[hybrid DFT (HSE06)] ZnCd2Se3 in Imm2, orthorhombic, (010) surface plane, 18.9 Å film: surface energy = 0.32 J/m2
[DFT (PBEsol)] NiAgO2 in C2/m, monoclinic, (100) surface plane, 15.6 Å film (remark: doubtful): surface energy = 0.33 J/m2
[DFT (PBEsol)] MoHfSb4 in Cm, monoclinic, (010) surface plane, 5.4 Å film: surface energy = 1.35 J/m2
[r2SCAN+SOC] ZrS2 in Fd-3m, (001) surface, 12.9 Å film (remark: doubtful: it includes the strain energy of another functional's geometry): surface energy = 0.55 J/m2
[hybrid DFT (HSE06)] Al4CuCoRu2 in P4mm, tetragonal, (110) surface plane, 10.5 Å film (remark: doubtful: it includes the strain energy of another functional's geometry): surface energy = 2.02 J/m2
[DFT-LDA] ScNiC2 in P4/nmm, (100) surface, 10.0 Å film (remark: doubtful: it includes the strain energy of another functional's geometry): surface energy = 2.49 J/m2
[PET-OMat-S (machine-learned potential)] MoZrGe in Pnma, orthorhombic, (001) surface plane, 16.6 Å film: surface energy = 2.06 J/m2
[DFT (r2SCAN)] Pd3Ge4 in R-3m, rhombohedral, (11-20) surface plane, 3.9 Å film: surface energy = 0.92 J/m2
[MEAM (force field)] MnFe2CoNi2 in P4mm, (110) surface, 5.2 Å film: surface energy = 2.02 J/m2
[hybrid DFT (HSE06)] Tl2ZrBr6 in C2/m, (110) surface, 11.9 Å film (remark: doubtful: the cells may differ in a second way, such as a distortion that only some of them made, so their differences needn't come from the stated change): surface energy = 0.01 J/m2
[r2SCAN+rVV10] KNCO in R3m, rhombohedral, (11-20) surface plane, 12.5 Å film: surface energy = 0.24 J/m2
[BLYP] Sn2Mg5 in Ibam, orthorhombic, (010) surface plane, 14.1 Å film (remark: doubtful: it includes the strain energy of another functional's geometry): surface energy = 0.23 J/m2
[hybrid DFT (HSE06)] V5W4Cr in P4/mmm, (101) surface, 11.8 Å film (remark: doubtful: it includes the strain energy of another functional's geometry): surface energy = 3.55 J/m2
[PET-OMat-S (machine-learned potential)] RhNaSe2 in R-3m, rhombohedral, (11-20) surface plane, 5.7 Å film: surface energy = 0.72 J/m2
[DFT (PBEsol)] Ti2HfN2 in Immm, orthorhombic, (010) surface plane, 8.2 Å film: surface energy = 2.03 J/m2
[DFT (PBEsol)] Pt2IrNb3 in P4/mmm, tetragonal, (101) surface plane, 10.9 Å film: surface energy = 2.96 J/m2
[HISS+SOC] SrSnTeO6 in P312, (11-20) surface, 8.0 Å film (remark: doubtful: it includes the strain energy of another functional's geometry): surface energy = 1.39 J/m2
[hybrid DFT (HSE06)] Ti2Ni in I4/mmm, (110) surface, 12.6 Å film (remark: doubtful: it includes the strain energy of another functional's geometry): surface energy = 2.10 J/m2
[hybrid DFT (HSE06)] RbScS2 in R-3m, (11-20) surface, 9.5 Å film: surface energy = 0.52 J/m2
[HSEsol] MgMnP in P4/nmm, (100) surface, 7.4 Å film (remark: doubtful: it includes the strain energy of another functional's geometry): surface energy = 1.05 J/m2
[PET-OMAD-S (machine-learned potential)] Ru3TaGe2 in P4/mmm, tetragonal, (110) surface plane, 8.5 Å film: surface energy = 1.71 J/m2
[DFT (r2SCAN)] SnAg2RaS4 in I222, orthorhombic, (010) surface plane, 10.8 Å film: surface energy = 0.30 J/m2
[r2SCAN+SOC] Cs2AgGaCl6 in Fm-3m, (110) surface, 10.8 Å film (remark: doubtful: it includes the strain energy of another functional's geometry): surface energy = 0.22 J/m2
[SevenNet-l3i5 (machine-learned potential)] Au6Ag5Sn in C2/m, (010) surface, 8.7 Å film: surface energy = 0.80 J/m2